Computed values

Task: estimate the PBEsol result for Ti2AuCuSi4 (No. 115).
Answer: density of states within about 0.4 eV of the Fermi level 0.450 states/eV per atom

Q: What does HSE06@PBE give for a two-dimensional structure of InGaSe2 (No. 186) (3 monolayers) (remark: doubtful)?
A: The electron affinity is 4.14 eV.